hexagonal Laves phase WBe2
functional: LAK
electronic density of states near the Fermi level (within about 0.4 eV): 0.204 states/eV per atom